Formula & Space group & System & Method & Remark & Result & measured \\
\hline
TiReC2 (10-12) surface & P63/mmc & - & DFT (r2SCAN) & - & surface energy 1.88 J/m2 & - \\
Mn2Co & I4/mmm & - & phonons alone in PBEsol, with the spins held in order, at 300 K & relaxed again to a volume 11% smaller than its try's & phonon-limited resistivity at 300 K 23.71 μΩ cm; phonon-limited mean free path of electrons at 300 K 20.4 nm & - \\
NaCdSb & Pbca & - & G₀W₀@r²SCAN (with r²SCAN's spin-orbit coupling added) & - & calculated least direct gap by G0W0 with spin-orbit coupling 0.20 eV; calculated excess of the least direct gap over the band gap by G0W0 with spin-orbit coupling 0.00 eV & - \\
magnesium polonide & F-43m & - & r²SCAN's bands fitted to HSE06's (with spin-orbit coupling) & - & band gap of the bands used, in HSE06 with spin-orbit coupling 1.08 eV & - \\
CaMg2P2 & P-3m1 & - & r²SCANh & - & formation energy -1.16 eV/atom & - \\
Ni2Cr2Ge2O9 & P-3c1 & - & r²SCAN+U & - & net magnetic moment 0.00 μB/atom & - \\
AlTi4N5 & I4/mmm & - & DFT (r2SCAN) & - & volume 9.3 Å³/atom & - \\
iridium diphosphide & C2/c & - & DFT (r2SCAN) & - & formation energy -0.81 eV/atom & - \\
Cd3In & Cmcm & - & r²SCAN+rVV10 & - & density 8.23 g/cm³; energy above competing phases 27 meV/atom; cohesive energy 1.63 eV/atom; states at Fermi level 0.27 per eV per atom & - \\
Mg2ZnF6 & Cmmm & temperature: 300 & DFT (r2SCAN) & - & lattice thermal conductivity in its best direction at 300 K by the Boltzmann equation in r2SCAN 13.52 W/(m K); mean lattice thermal conductivity with one isotope of each element at 300 K by the Boltzmann equation in r2SCAN 9.48 W/(m K); share of the heat-carrying phonons' scattering that is by four-phonon collisions at 300 K by the Boltzmann equation in r2SCAN 9.0 %; free path beyond which half of the heat is carried at 300 K by the Boltzmann equation in r2SCAN 13.4 nm; lattice thermal conductivity along a at 300 K by the Boltzmann equation in r2SCAN 8.47 W/(m K); lattice thermal conductivity along b at 300 K by the Boltzmann equation in r2SCAN 6.09 W/(m K) & - \\
CaNi2Si2 & I4/mmm & - & r²SCAN+rVV10 & - & net magnetic moment 0.00 μB/atom & - \\
Mg6Sn2NH & Fm-3m & - & DFT (r2SCAN) & - & formation energy -0.37 eV/atom & - \\
tsumgallite (gallium oxyhydroxide) & - & - & hybrid DFT (HSE06) & - & calculated least direct gap 5.43 eV & GaO(OH) (α, Pnma): optical gap = 5.27 eV (direct allowed transition, sol-gel dip-coated film on quartz, UV-VIS absorption) \\
WBSe3 & P-3m1 & - & r²SCAN+rVV10 & - & formation energy -0.46 eV/atom & - \\
CuAu-ordered GaAlN2 & P-4m2 & temperature: 300 & Boltzmann equation in the hybrid HSE06 & - & mean lattice thermal conductivity in HSE06 at 300 K 148.8 W/(m K); lattice thermal conductivity in its worst direction at 300 K by the Boltzmann equation in HSE06 122.83 W/(m K); ratio of the best direction's lattice thermal conductivity to the worst's at 300 K by the Boltzmann equation in HSE06 1.32; mean width of the phonons, as a share of their frequency, at 300 K by the Boltzmann equation in HSE06 0.33 %; share of the lattice thermal conductivity that is tunnelling between modes at 300 K by the Boltzmann equation in HSE06 0.04 % & - \\
nickel metasilicate & R-3 & - & r²SCAN+U, with HSE06's ε∞ & - & static dielectric constant 9.7 & - \\